Computed values

Q: What does DFT (r2SCAN) give for the 193Ir Mössbauer spectrum of Ca2RhIr3Sb4 (space group P-4m2, no. 115)?
A: The mean isomer shift δ with respect to metallic iridium is -0.24 mm/s.

Task: estimate the DFT (r2SCAN) result for the 193Ir Mössbauer spectrum of La2Ir3AuAs4 (space group P-4m2, no. 115).
Answer: mean isomer shift δ with respect to metallic iridium -0.36 mm/s

Task: estimate the DFT (r2SCAN) result for the 193Ir Mössbauer spectrum of ordered Hf0.2Ti0.8Ir (space group P4/mmm, no. 123).
Answer: mean isomer shift δ with respect to metallic iridium 1.23 mm/s

Q: What does DFT (r2SCAN) give for the 193Ir Mössbauer spectrum of Rh5Ir4Pt (space group P4/mmm)?
A: The mean isomer shift δ with respect to metallic iridium is 0.48 mm/s.

Q: What does DFT (r2SCAN) give for the 193Ir Mössbauer spectrum of ZrTaIr6 (space group P4/mmm, no. 123)?
A: The mean isomer shift δ with respect to metallic iridium is 0.55 mm/s.

Task: estimate the DFT (r2SCAN) result for the 193Ir Mössbauer spectrum of MoIr5Ga4 (space group P4/mmm, no. 123).
Answer: mean isomer shift δ with respect to metallic iridium -0.55 mm/s

Task: estimate the DFT (r2SCAN) result for the 193Ir Mössbauer spectrum of Y4Ir7Ga6 (space group Im-3m, no. 229).
Answer: mean isomer shift δ with respect to metallic iridium 0.16 mm/s

Q: What does DFT (r2SCAN) give for the 193Ir Mössbauer spectrum of FeRhIr4 (space group Pmmm, no. 47)?
A: The mean isomer shift δ with respect to metallic iridium is 0.39 mm/s.

Task: estimate the DFT (r2SCAN) result for the 193Ir Mössbauer spectrum of Ca2Ir5InSi2 (space group P4/mbm, no. 127).
Answer: mean isomer shift δ with respect to metallic iridium -0.46 mm/s

Task: estimate the DFT (r2SCAN) result for the 193Ir Mössbauer spectrum of La2FeIr3P4 (space group P-4m2, no. 115).
Answer: mean isomer shift δ with respect to metallic iridium 0.18 mm/s

Q: What does DFT (r2SCAN) give for the 193Ir Mössbauer spectrum of Ba2Ir3O10 (space group C2/m)?
A: The mean isomer shift δ with respect to metallic iridium is 0.11 mm/s.

Q: What does DFT (r2SCAN) give for the 193Ir Mössbauer spectrum of LaIr2Sb2 (space group P4/nmm, no. 129)?
A: The mean isomer shift δ with respect to metallic iridium is -0.59 mm/s.